Calculations on the (100) surface of ZrO2 (P42/nmc) (7.2 Å film) with PBE0@PBE yield an ionization energy of 7.61 eV. Calculations on GaIn2As2Sb(010) (Imm2) (6.5 Å thick film) with GGA-PBE yield an ionization energy of 4.51 eV. Calculations on a two-dimensional crystal of ReTaS4 (Pm) (layer count 3) with LDA (remark: doubtful) yield an ionization energy of 5.22 eV. Calculations on ScLiS2(11-20) (R-3m) (5.5 Å thick film) with optB88-vdW yield an ionization energy of 4.89 eV.